| formula | symmetry | case | method | result |
|---|---|---|---|---|
| Cd2SSe | No. 129 | - | DFT-LDA | electronic density of states near the Fermi level (within about 0.2 eV) 0.218 states/eV per atom |
| SiC | No. 194 | - | DFT (PBEsol) | electronic density of states near the Fermi level (within about 0.2 eV) 0.114 states/eV per atom; total energy with respect to the P63mc structure 708.3 meV/atom |
| NbWMo | Fmm2 | +3.6% biaxial strain in the (001) plane, other dimensions held | DFT (PBEsol) | electronic density of states near the Fermi level (within about 0.2 eV) 0.517 states/eV per atom; average electron speed at the Fermi level 7.301 10⁵ m/s; energy difference ΔE with respect to the unstrained lattice 67.19 meV/atom; average in-plane stress (σ_xx + σ_yy)/2 (tensile > 0) 17.57 GPa |
| TaSi2 | No. 139 | - | DFT (PBEsol) | electronic density of states near the Fermi level (within about 0.2 eV) 0.274 states/eV per atom; average electron speed at the Fermi level 7.687 10⁵ m/s |
| Co3NiAl4 | R3 | - | DFT (PBE) | electronic density of states near the Fermi level (within about 0.2 eV) 0.768 states/eV per atom |
| Ag3Sb | No. 25 | ε_[001] = +2%, uniaxial | r2SCAN+rVV10 | electronic density of states near the Fermi level (within about 0.2 eV) 0.271 states/eV per atom; average electron speed at the Fermi level 9.508 10⁵ m/s; uniaxial stress (tension positive) 0.897 GPa |
| Au2MnLa | No. 123 | - | r2SCAN meta-GGA | electronic density of states near the Fermi level (within about 0.2 eV) 0.559 states/eV per atom; average electron speed at the Fermi level 5.099 10⁵ m/s; DOS spin polarization near E_F -17.08 %; highest spin moment of any atom 4.157 μ_B |
| LaGa2 | P6/mmm | - | rev-vdW-DF2 | electronic density of states near the Fermi level (within about 0.2 eV) 0.512 states/eV per atom; average electron speed at the Fermi level 5.158 10⁵ m/s |